Computed values

AlH2(Cp)* → AlH2* + (Cp)* on Al/Ru-terminated RuAl(110) | RPBE//rev-vdW-DF2 (remark: an adsorbate's ring lies on the surface, and has nearly left its metal; only an estimate, as no saddle converged; further bonds break past the saddle) | forward activation barrier from the adsorbed reactant 0.79 eV
COH* → OH* + C* on Rh(100) | RPBE//rev-vdW-DF2 | forward activation barrier from the adsorbed reactant 1.18 eV
breakdown of CHC(C)NCCHN already adsorbed on Co/Si-terminated CoSi2(110) into CHC(C)N* and CCHN* | RPBE//rev-vdW-DF2 | forward activation barrier from the adsorbed reactant 0.79 eV
acetylacetonate ligand loss from AlH2(acac)* on Al-terminated NiAl(100), leaving AlH2* and acac* on the surface, acac: acetylacetonate | optB88-vdW//rev-vdW-DF2 (remark: the same calculation in rev-vdW-DF2 missed its lab check; a bond is so stretched that an adsorbate may be little more than its pieces) | forward activation barrier from the adsorbed reactant 0.92 eV
reaction Al(CH3CH(CH2)CH3)2(acac)* → Al(CH3CH(CH2)CH3)(acac)* + CH3CH(CH2)CH3* on Al/Cu-terminated θ-CuAl2(101), acac: acetylacetonate | r2SCAN+rVV10//rev-vdW-DF2 (remark: the same calculation in rev-vdW-DF2 missed its lab check) | forward activation barrier from the adsorbed reactant 0.36 eV | ETS − E(gas-phase reactant) -0.96 eV
elementary step H2* → 2H* on Ru(10-15) in the presence of 2.4 acac* per nm², 1.69 nm² cell, acac: acetylacetonate | r2SCAN+rVV10//rev-vdW-DF2 (remark: the same calculation in rev-vdW-DF2 missed its lab check on clean surfaces' barriers; it may split as it lands) | forward activation barrier from the adsorbed reactant 0.13 eV
the reaction MoO2(acac)2* → MoO2(CH3C(O)CHC(CH2)O)(acac)* + H* on Mo(321) precovered with 1.2 acac per nm², 1.67 nm² cell, acac: acetylacetonate | RPBE//rev-vdW-DF2 | forward activation barrier from the adsorbed reactant 0.20 eV | ETS − E(gas-phase reactant) -2.03 eV
splitting of SiH3N(CH3)2* into N(CH3)2* and SiH3* on the silicon-terminated (10-12) face of TaSi2 already carrying 15.7 adsorbed fluorine atoms per square nanometer, lateral cell area: 1.53 nm² | rev-vdW-DF2 (remark: this method missed its lab check on clean surfaces' barriers; the surface itself rearranges; the layer rearranges into a lower form than its reference; it may split as it lands; the layer has a lower arrangement that the search missed; the barrier may be too high, as the path starts above the reactants' lowest state; counts from the reactant's rearranged layer; the top may be too high, as its layer is in a higher form than the reactant's; the search may have missed a lower arrangement of the layer; may include a further rebuilding of the surface; only an estimate, as no saddle converged) | forward activation barrier from the adsorbed reactant 2.02 eV
the reaction IrCp(CO)2* → Ir(CO)2* + (Cp)* on Ir(211) precovered with 7.7 CO per nm², 1.82 nm² cell | r2SCAN+rVV10//rev-vdW-DF2 (remark: the same calculation in rev-vdW-DF2 missed its lab check on clean surfaces' barriers; an adsorbate's ring lies on the surface, and has nearly left its metal; an adsorbed state may be short-lived; the saddle has no imaginary mode on a rigid slab) | forward activation barrier from the adsorbed reactant 0.04 eV
C2H2* decomposition to 2 CH* over silicon-terminated HfSi(210) (axis convention b < c < a) | rev-vdW-DF2 (remark: this method missed its lab check) | forward activation barrier from the adsorbed reactant 1.28 eV | ETS − E(gas-phase reactant) -1.13 eV
surface reaction SiHCl3* → SiCl3* + H* on silicon-terminated tetragonal WSi2(112) precovered with 4.0 N(CH3)2/nm², lateral cell area: 1.24 nm² | optB88-vdW//rev-vdW-DF2 (remark: the same calculation in rev-vdW-DF2 missed its lab check on clean surfaces' barriers; the barrier may be too low, as DFT didn't follow the whole path) | forward activation barrier from the adsorbed reactant 0.86 eV | ETS − E(gas-phase reactant) 0.35 eV
reaction AlCl* → Al* + Cl* on Al/Rh-terminated RhAl(110) precovered with 5.9 Cl per nm², lateral cell area: 1.01 nm² | RPBE//rev-vdW-DF2 (remark: an adsorbed state may be short-lived; only an estimate, as no saddle converged; the top lies below the separated reactants or products) | forward activation barrier from the adsorbed reactant 1.76 eV | reverse barrier referenced to the products adsorbed separately -0.01 eV
reaction Ni(EtCp)2* → Ni(cyclo[C(CHCH3)CHCHCHCH])(EtCp)* + H* on Ni/Si-terminated NiSi(111) precovered with 7.8 Ni per nm², lateral cell area: 1.54 nm² | r2SCAN+rVV10//rev-vdW-DF2 (remark: the same calculation in rev-vdW-DF2 missed its lab check on clean surfaces' barriers; an adsorbate's ring lies on the surface, and has nearly left its metal) | forward activation barrier from the adsorbed reactant 1.05 eV
the reaction SiFI* → SiF* + I* on Si-terminated Mo5Si3(110) | optB88-vdW//rev-vdW-DF2 (remark: the same calculation in rev-vdW-DF2 missed its lab check) | forward activation barrier from the adsorbed reactant 0.30 eV
the reaction C2H2* → 2 CH* on Si-terminated Mo3Si(110) precovered with 11.8 N per nm², 1.35 nm² cell | RPBE//rev-vdW-DF2 (remark: the surface itself rearranges; the layer rearranges into a higher form than its reference, and a lower one may exist; the layer has a lower arrangement that the search missed; the layer rearranges into a lower form than its reference; may include a further rebuilding of the surface) | forward activation barrier from the adsorbed reactant 0.98 eV | reverse barrier referenced to the products adsorbed separately 1.88 eV
splitting of surface-bound Si2Cl6 into adsorbed SiCl2SiCl3 and one chlorine adatom on the silicon-terminated (10-12) face of NbSi2 precovered with 13.7 fluorine atoms per square nanometer, lateral cell area: 1.53 nm² | RPBE//rev-vdW-DF2 (remark: the surface itself rearranges; may include a further rebuilding of the surface; the reactant is unbound in this method, so this means little) | forward activation barrier from the adsorbed reactant 2.62 eV